Simulation summary

crystal, symmetry, system, method, result
CsCl-type AlIr, -, +1.5% isotropic strain within the (111) plane, GW (G0W0 from PBE), computed E_g 0.00 eV
Ni3PdB2, #42, -2% [100] uniaxial strain, PBEsol, "N(E) within ~0.2 eV of E_F 0.599 states/eV per atom; strain energy per atom 3.125 meV atom⁻¹; σ (uniaxial, tension positive) -5.121 GPa"